Calculated properties

BaCa6Mg2 (P4/mmm, no. 123), neutral magnesium vacancy defect (VMg), 36-atom supercell
functional: HSE06
density of states within about 0.4 eV of the Fermi level: 0.945 states/eV per atom

TiCo3Al2 (Cmmm)
functional: r2SCAN
density of states within about 0.4 eV of the Fermi level: 0.382 states/eV per atom
spin polarisation near the Fermi level: 50.91 %
largest spin moment on one atom: 0.708 μB